Computed values

Formula  System  Method  Result
InSb2Se  sheet, parallel-stacked bilayer, Sb on top of Sb  rVV10  N(E) within ~0.2 eV of E_F 0.391 states/eV per atom; adhesion energy between the two layers 0.645 J/m²
Mn2SSe2  sheet  LDA  N(E) within ~0.2 eV of E_F 0.806 states/eV per atom; near-E_F spin polarization 29.02 %; largest on-site spin moment 3.081 μ_B
TaNbCSe2  sheet, double layer, interlayer rotation 180°, Se at the Nb top site  r2SCAN+rVV10  N(E) within ~0.2 eV of E_F 0.222 states/eV per atom
Ni3GaTe2  sheet, double layer, interlayer rotation 180°, Te at the Ga top site  rMS-RPBEl  N(E) within ~0.2 eV of E_F 0.584 states/eV per atom
Co2AsTe2  sheet, two layers, turned 180°, Te over Co  rVV10  N(E) within ~0.2 eV of E_F 0.635 states/eV per atom; adhesion energy between the two layers 0.487 J/m²